Calculated properties

At the r2SCAN on HSE06 geometries level, Cr on Al's site in wurtzite AlN (P63mc) (charge -1, spin 2, about C3v symmetry, nucleus: Al with 4 N at 1.86 to 1.91 Å, 3.08 Å from the atom with the most spin, mean of 3 alike) shows an aluminum-27 nuclear quadrupole coupling eQV_zz/h of -3.70 MHz and an atomic spin population (Voronoi partitioning) of 0.011 electrons.